Calculated properties

Compound & System & Functional & Remark & Result \\
\hline
gas-phase oxidative addition Rh(C2H4)Cp + CH4 → RhH(C2H4)(CH3)Cp & - & ωB97M-V//ωB97X-D3(BJ) & this method missed its lab check on activation energies & enthalpy of activation at 298 K (singlet pathway, from separated reactants) 0.5 kJ/mol \\
the gas-phase reaction Sb(OtBu)3 + NH3 → Sb(NH2)(OtBu)2 + tBuOH & - & r2SCAN-D4//PBE0-D3(BJ) & not checked against measurements; the barrier from the reactants' complex may be much higher & single-step enthalpy of the transition state relative to separated reactants at 298 K 41.2 kJ/mol \\
protonolysis reaction SiH$_2$Cl$_2$(g) + HI(g) → SiHCl$_2$I(g) + H$_2$(g) & - & ωB97M-V//ωB97X-D3(BJ) & this method missed its lab check on activation energies & enthalpy of activation at 298 K (singlet pathway, from separated reactants) 161.5 kJ/mol \\
gas-phase silylation MoO2(acac)2 + SiH4 → MoO2(SiH3)(acac) + Hacac & Hacac: acetylacetone (enol), acac: acetylacetonate & ωB97M-V//ωB97X-D3(BJ) (ωB97X-V for some structures) & not checked against measurements & enthalpy of activation at 298 K (singlet pathway, from separated reactants) 202.7 kJ/mol \\
BBr$_3$ + SiH$_2$Cl$_2$ → BBr$_2$Cl + SiH$_2$BrCl (gas-phase ligand exchange) & - & PBE0-D3(BJ)//ωB97X-D3(BJ) & not checked against measurements & enthalpy of activation at 298 K (singlet pathway, from separated reactants) 94.1 kJ/mol \\
gas-phase reaction SiMe(NMe2)3 + H2O → SiMe(NMe2)2(OH) + HNMe2 & - & ωB97M-V//PBE0-D3(BJ) & not checked against measurements; the barrier from the reactants' complex may be much higher & single-step enthalpy of the transition state relative to separated reactants at 298 K 89.9 kJ/mol; one-step Gibbs free energy barrier at 298 K and 1 bar relative to the separated reactants 141 kJ/mol; one-step Gibbs free energy barrier at 500 K and 1 bar relative to the separated reactants 174 kJ/mol; one-step Gibbs free energy barrier at 700 K and 1 bar relative to the separated reactants 206 kJ/mol \\
gas-phase abstraction pathway from CuCl + SiH$_3$ to Cu + SiH$_3$Cl & - & PW6B95-D3(BJ)//ωB97X-D3(BJ) & the same calculation in ωB97M-V missed its lab check on activation energies & doublet TS enthalpy relative to isolated reactants (T = 298 K) -78.1 kJ/mol \\
gas-phase protolysis Cu(iPr-amd) + CH3OH → Cu(CH3O) + HiPr-amd & HiPr-amd: N,N'-diisopropylacetamidine, iPr-amd: N,N'-diisopropylacetamidinate & PW6B95-D3(BJ)//ωB97X-D3(BJ) & the same calculation in ωB97M-V missed its lab check on activation energies; the saddle lies below the separated products & enthalpy of activation at 298 K (singlet pathway, from separated reactants) -86.9 kJ/mol \\
gas-phase reaction Si(OMe)4 + H2O → Si(OH)(OMe)3 + MeOH & - & ωB97M(2)//PBE0-D3(BJ) & not checked against measurements; the barrier from the reactants' complex may be much higher & single-step enthalpy of the transition state relative to separated reactants at 298 K 90.7 kJ/mol \\
gas-phase reaction SnMe4 + HF → SnMe3F + CH4 & - & ωB97M-V//PBE0-D3(BJ) & not checked against measurements; the barrier from the reactants' complex may be much higher & single-step enthalpy of the transition state relative to separated reactants at 298 K 83.5 kJ/mol; one-step Gibbs free energy barrier at 298 K and 1 bar relative to the separated reactants 122 kJ/mol; one-step Gibbs free energy barrier at 500 K and 1 bar relative to the separated reactants 149 kJ/mol; one-step Gibbs free energy barrier at 700 K and 1 bar relative to the separated reactants 175 kJ/mol \\
gas-phase reaction AlMe2(NiPr2) → AlMe2(NHiPr) + propene & - & ωB97M-V//PBE0-D3(BJ) & not checked against measurements & single-step enthalpy barrier at 298 K 276.7 kJ/mol; Gibbs free energy of activation at 298 K and 1 bar (one step) 277 kJ/mol; Gibbs free energy of activation at 500 K and 1 bar (one step) 277 kJ/mol; Gibbs free energy of activation at 700 K and 1 bar (one step) 277 kJ/mol \\
MoO$_2$Br$_2$ + SiH(CH$_3$)$_3$ → MoH(O)$_2$Br + SiBr(CH$_3$)$_3$ (gas-phase ligand exchange) & - & PBE0-D3(BJ)//ωB97X-D3(BJ) & not checked against measurements & enthalpy of activation at 298 K (singlet pathway, from separated reactants) 69.1 kJ/mol \\